{"formula": "La2BeSi3O10", "sg": "P32", "xc": "r2SCAN meta-GGA", "ΔEf [eV per atom]": -3.33}
{"formula": "Ba2ScIrO6", "sg": "Fm-3m, cubic", "xc": "r2SCAN meta-GGA", "ΔEf [eV per atom]": -2.64}
{"formula": "LaPtAl", "sg": "P2_1/m, monoclinic", "xc": "r2SCAN meta-GGA", "ΔEf [eV per atom]": -1.11}
{"formula": "LuNi3", "sg": "R-3m, rhombohedral", "xc": "DFT (PBE)", "ΔEf [eV per atom]": -0.43}
{"formula": "AgTe3", "sg": "Im-3m", "xc": "r2SCAN meta-GGA", "ΔEf [eV per atom]": -0.01}
{"formula": "RbInH2", "sg": "I4/m", "xc": "r2SCAN meta-GGA", "ΔEf [eV per atom]": -0.18}
{"formula": "BeHfSe", "sg": "R-3m, rhombohedral", "case": "no spin", "xc": "r2SCAN meta-GGA", "ΔEf [eV per atom]": -0.76}
{"formula": "LiAlTe3", "sg": "Cc, monoclinic", "xc": "r2SCAN+rVV10", "ΔEf [eV per atom]": -0.54}
{"formula": "LiBF4", "sg": "Cmcm, orthorhombic", "xc": "PBE0", "ΔEf [eV per atom]": -3.11, "experimental value": "LiBF4 (P3121): formation enthalpy -1838.4 kJ/mol (298 K)"}
{"formula": "AgPbF6", "sg": "P4_2/m, tetragonal", "xc": "r2SCAN meta-GGA", "ΔEf [eV per atom]": -1.76}
{"formula": "V4C2N", "sg": "C2/c, monoclinic", "case": "no spin", "xc": "r2SCAN meta-GGA", "ΔEf [eV per atom]": -0.80}
{"formula": "ThI3F", "sg": "C2/m", "xc": "rev-vdW-DF2", "ΔEf [eV per atom]": -1.98}
{"formula": "FrCrF4", "sg": "P-62m, hexagonal", "xc": "r2SCAN+U+rVV10", "ΔEf [eV per atom]": -3.10}
{"formula": "Ta2PdB2", "sg": "P4/mbm, tetragonal", "xc": "DFT (PBE)", "ΔEf [eV per atom]": -0.55}
{"formula": "K2CrTcO6", "sg": "Fm-3m, cubic", "xc": "r2SCAN meta-GGA", "ΔEf [eV per atom]": -1.89}
{"formula": "Cu3MgMn4O12", "sg": "Im-3, cubic", "xc": "DFT (PBE)", "ΔEf [eV per atom]": -1.39}
{"formula": "Eu2C6SF", "sg": "P3m1, trigonal", "xc": "r2SCAN meta-GGA", "ΔEf [eV per atom]": -1.11}
{"formula": "Ag2BiSbSe4", "sg": "R-3m", "xc": "r2SCAN+rVV10", "ΔEf [eV per atom]": -0.27}
{"formula": "SbSCl9", "sg": "R-3m, rhombohedral", "xc": "r2SCAN+D4", "ΔEf [eV per atom]": -0.67}
{"formula": "Ag2PdBr6", "sg": "Fddd, orthorhombic", "xc": "r2SCAN meta-GGA", "ΔEf [eV per atom]": -0.38}
{"formula": "Ba3P14", "sg": "P-1, triclinic", "xc": "r2SCAN+rVV10", "ΔEf [eV per atom]": -0.55}
{"formula": "Mn2O3", "sg": "R-3, rhombohedral", "xc": "HSE06 hybrid DFT", "ΔEf [eV per atom]": -1.83, "experimental value": "Mn2O3 (cubic, Ia-3): formation enthalpy -958 kJ/mol, or -1.99 eV/atom (298 K)"}
{"formula": "K2MgMo2O8·2H2O", "sg": "P-1, triclinic", "xc": "r2SCAN meta-GGA", "ΔEf [eV per atom]": -1.99}
{"formula": "CaB2O4", "sg": "Cc, monoclinic", "xc": "DFT (PBE)", "ΔEf [eV per atom]": -2.65, "experimental value": "CaB2O4 (Pbcn): formation enthalpy -2027.1 kJ/mol (298 K)"}
{"formula": "WRe2Ni2Os", "sg": "P2_1/m, monoclinic", "xc": "r2SCAN meta-GGA", "ΔEf [eV per atom]": 0.00}
{"formula": "Au3In2Sn4", "sg": "P3m1, trigonal", "xc": "r2SCAN meta-GGA", "ΔEf [eV per atom]": -0.14}
{"formula": "NaSr2LaTe4", "sg": "Pm", "xc": "r2SCAN meta-GGA", "ΔEf [eV per atom]": -1.83}
{"formula": "Pb5O4S", "sg": "Pmmn", "xc": "r2SCAN+rVV10", "ΔEf [eV per atom]": -1.13}
{"formula": "BaSO4", "sg": "I4_1/amd, tetragonal", "xc": "HSE06 hybrid DFT", "ΔEf [eV per atom]": -2.31, "experimental value": "BaSO4 (barite, Pnma): formation enthalpy -1473 kJ/mol (298 K)"}
{"formula": "Ti4Au4N3", "sg": "R-3m", "xc": "r2SCAN meta-GGA", "ΔEf [eV per atom]": -1.17}
{"formula": "LiTl2CuTe2", "sg": "Pmn2_1, orthorhombic", "xc": "r2SCAN+rVV10", "ΔEf [eV per atom]": -0.44}
{"formula": "CaNiGe", "sg": "Pnma, orthorhombic", "xc": "r2SCAN meta-GGA", "ΔEf [eV per atom]": -0.57}